{"formula": "AlZn2CsTe4", "sg": "P2", "xc": "PBE", "ΔHf [eV atom⁻¹]": -0.6}
{"formula": "ZnBaF4", "sg": "Cmc2_1", "xc": "HSE06", "ΔHf [eV atom⁻¹]": -3.3}